When CsRbPdSe2 (cesium rubidium palladium selenide) (space group C2/m, monoclinic) is calculated with r2SCAN meta-GGA, the elastic Debye temperature θ_D is 161.7 K.
When CsAlTe2 (cesium aluminum telluride) (space group C2/c, monoclinic) is calculated with DFT (PBEsol), the elastic Debye temperature θ_D is 113.2 K.
When BaSrTlInI6 (space group R3, rhombohedral) is calculated with r2SCAN meta-GGA, the elastic Debye temperature θ_D is 78.71 K.
We ran DFT (PBEsol) on Au3In5Sn intermetallic (space group Imm2, orthorhombic) and found that its elastic Debye temperature θ_D is 168.3 K.
We ran SevenNet-0 (machine-learned potential) on HfW3Pd4Si4 (hafnium tungsten palladium silicide) (space group Pm, monoclinic) and found that its elastic Debye temperature θ_D is 231.6 K.
We ran DFT (PBEsol) on CsInBr3 (cesium indium bromide) (space group P-1, triclinic) and found that its elastic Debye temperature θ_D is 96.02 K.
We ran DFT (PBEsol) on NaZn2InS4 (space group Cm) and found that its elastic Debye temperature θ_D is 235.3 K.
We ran DFT (PBEsol) on barium aluminum sulfide (space group P4/nbm, tetragonal) and found that its elastic Debye temperature θ_D is 290.5 K.
We ran DFT (PBEsol) on Ir2CuPd intermetallic (space group F222, orthorhombic) and found that its elastic Debye temperature θ_D is 365.1 K.
We ran PET-OMat-S (machine-learned potential) on Ni2InSnBi2 (space group P42/mcm) and found that its elastic Debye temperature θ_D is 162.2 K.
We ran DFT (PBEsol) on Sr2NiF6 (strontium nickel fluoride) (space group P-3m1, trigonal) and found that its elastic Debye temperature θ_D is 389.8 K.
When PdTl2Br4Cl2 (space group I4/mmm, tetragonal) is calculated with PET-MAD-S 1.6 (machine-learned potential), the elastic Debye temperature θ_D is 131.6 K.
We ran DFT (PBEsol) on V4CoOs3 intermetallic (space group Im-3m, cubic) and found that its elastic Debye temperature θ_D is 413.1 K and its maximum zone-centre vibrational frequency of the computational cell is 290.3 cm⁻¹.
When PdFePt5 (space group Cm) is calculated with SevenNet-0 (machine-learned potential), the elastic Debye temperature θ_D is 214.1 K.
When Fe4Co6NiPd5 intermetallic (space group P-1, triclinic) is calculated with EAM (force field), the elastic Debye temperature θ_D is 316.7 K.
We ran r2SCAN meta-GGA on Ti5Re3 intermetallic (space group Pmm2, orthorhombic) and found that its elastic Debye temperature θ_D is 370.0 K.
When RbSeS2 (space group P1, triclinic) is calculated with DFT (PBEsol), the elastic Debye temperature θ_D is 155.0 K.
We ran WC on BaSrW2O8 (space group I-4) and found that its elastic Debye temperature θ_D is 281.6 K.
When SbNO (space group Cc, monoclinic) is calculated with DFT (PBEsol), the elastic Debye temperature θ_D is 181.7 K.
When Hf2Ti4In3 intermetallic (space group C2/m, monoclinic) is calculated with DFT (PBEsol), the elastic Debye temperature θ_D is 313.1 K.
When TaVFe intermetallic (space group Imma, orthorhombic) is calculated with DFT (PBEsol), the elastic Debye temperature θ_D is 381.0 K.
When BaCaCuN (barium calcium copper nitride) (space group Cmcm, orthorhombic) is calculated with PET-OMat-S (machine-learned potential), the elastic Debye temperature θ_D is 262.3 K.
When YNiAlGa intermetallic (space group Cmc2_1, orthorhombic) is calculated with HISS, the elastic Debye temperature θ_D is 417.7 K.
We ran DFT (PBEsol) on Ba3Ag5 intermetallic (space group Cmcm, orthorhombic) and found that its elastic Debye temperature θ_D is 167.0 K.